DFT results

Crystal & Functional & Remark & Thermochemical threshold energy at 0 K [eV] \\
\hline
gas-phase DI process e⁻ + Hf(GeH3)Cl3 → 2e⁻ + HfCl3⁺ + GeH3 & ωB97M-V//ωB97X-D3(BJ) & not checked against measurements & 10.40 \\